DFT results

| crystal | space group | system | theory | remark | result |
|---|---|---|---|---|---|
| Fe<sub>5</sub>Ga<sub>2</sub>Ge | No. 139 | - | SevenNet-0 (machine-learned potential) | - | lowest zone-centre optic mode frequency (negative when imaginary) 16.49 1/cm |
| ordered WS<sub>0.5</sub>Se<sub>1.5</sub> | No. 12 | - | GFN1-xTB (tight binding) | - | calculated band gap 1.37 eV |
| YNiIn | No. 12 | - | LDA (VWN) | doubtful: it includes the strain energy of another functional's geometry | relative total energy (P-62m phase taken as zero) 31.26 meV per atom |
| C<sub>3</sub>H<sub>20</sub>N<sub>4</sub>S<sub>10</sub> | No. 42 | - | r²SCAN+D3(BJ) | - | crystal density 1.435 g/cc; mean nearest-neighbour distance 1.281 angstrom; a 8.030 angstrom; cell parameter along the b axis 19.55 angstrom; c-axis length 12.76 angstrom; avg. 1NN shell distance (S site) 1.586 angstrom |
| MgSn2P2 | Cmc21 | - | r²SCAN | doubtful: it includes the strain energy of another functional's geometry | heat of formation -0.21 eV/atom |
| Sr<sub>2</sub>BiI | No. 166 | - | GGA-PBEsol | without LO-TO splitting | ω<sub>max</sub>(Γ) 131 1/cm |
| Mg2CdZnS4 | Cm | - | r²SCANh | - | calculated direct band gap 3.276 eV |
| Mg<sub>3</sub>Cu<sub>4</sub>In | No. 139 | - | GGA-PBEsol | - | V/N 15.2 Å3/atom |
| WTa<sub>3</sub>Te<sub>8</sub> | No. 187 | pressure: 2 GPa | r²SCAN+rVV10 | - | a 3.618 angstrom; c-axis length 27.34 angstrom; crystal density 9.361 g/cc; mean nearest-neighbour distance 2.767 angstrom; shortest bond length from W to its first coordination sphere 2.735 angstrom; distance from W to its farthest first-shell neighbor 2.735 angstrom |
| C<sub>22</sub>H<sub>12</sub>N<sub>2</sub>O<sub>2</sub>S | No. 2 | pressure: 1.5 GPa | AK13 | doubtful | hole effective mass m<sub>h</sub>* harmonically averaged over directions 7.102 mₑ |
| ilmenite-type ZnGeO<sub>3</sub> | No. 148 | +4.5% [1-100]/[0001] shear strain | TASK | - | calculated band gap 4.12 eV |
| Co3Pt2PdNi6 | Pmm2 | - | GGA-PBEsol | - | calculated band gap 0.00 eV |
| Ba<sub>2</sub>GaO<sub>3</sub>Br | No. 129 | constrained to the Ba<sub>2</sub>InO<sub>3</sub>Br lattice | MS1 | - | calculated band gap 1.69 eV |
| K<sub>6</sub>OSe<sub>2</sub> | No. 164 | - | HSE | - | a 7.406 angstrom; c-axis length 5.521 angstrom; crystal density 2.587 g/cc; mean nearest-neighbour distance 2.758 angstrom; shortest bond length from K to its first coordination sphere 2.578 angstrom; distance from K to its farthest first-shell neighbor 2.578 angstrom |
| Sn<sub>3</sub>SbO<sub>4</sub>F<sub>3</sub> | No. 146 | constrained to the Sn<sub>3</sub>AsO<sub>4</sub>F<sub>3</sub> lattice | HSE | - | calculated direct band gap 3.881 eV |
| C2H4N2S2 | P21/c | at 3 GPa | r²SCAN+D3(BJ) | - | lowest zone-centre optic mode frequency (negative when imaginary) 85.71 1/cm |